Computed values

According to ωB97M-V//ωB97X-D3(BJ), the gas-phase dissociative electron attachment e⁻ + Sn(allyl)Cl3 → Sn(allyl)Cl2⁻ + Cl (remark: not checked against measurements) has a thermochemical threshold energy at 0 K of 0.42 eV. According to HSE06 on r2SCAN geometries, an In atom (bonded to 5 O and 1 H; to 6 O without the defect; 2.28 Å from the defect) at an O vacancy holding two H (charge +2; as one H on metal and a hydroxyl; the missing O was bonded to 3 In and 1 Zn; nearest metals Zn at 1.9 Å, In at 2.0 Å, In at 2.3 Å, In at 2.9 Å and Zn at 3.7 Å) in amorphous indium gallium zinc oxide with an atomic ratio of In:Ga:Zn = 1:1:2 (remark: such values missed their lab check, which had only other elements; a learned potential made the glass) has a quadrupole coupling C_Q of ¹¹⁵In of -296 MHz. According to HSE, Y_Hf in ferroelectric orthorhombic HfO2 (total magnetic moment 1 μB for q = 0 and 0 μB for q = -1) (remark: the same atoms are lower as another defect; from an extrapolated curve; such barriers missed their lab check, and real ones can be far lower) has a classical capture barrier from the configuration-coordinate curves (hole capture at charge -1) of 0.05 eV and a Marcus capture barrier (hole capture at charge -1) of 0.07 eV. At the DD-RSH-CAM level, B_i in Al7InN8 (Cm, no. 8) (chemically ordered alloy) (remark: a lower state may be missing; this method missed its lab check on levels) shows a zero phonon line (hole capture at charge +2) of 2.94 eV, a relaxation energy (hole capture at charge +2) of 1.35 eV, a mean phonon energy (hole capture at charge +2) of 90 meV, a lower bound on the Huang Rhys factor (hole capture at charge +2) of 15.0, a classical barrier to nonradiative capture (hole capture at charge +2) of 0.47 eV and an emission peak if radiative (hole capture at charge +2) of 1.59 eV.